{"compound": "Cs2PbCl2IBr", "space_group": "No. 42", "method": "PBEsol", "formation energy referenced to the I4/mmm phases of Cs2PbCl2Br2 and Cs2PbCl2I2 [meV per atom]": 2.085}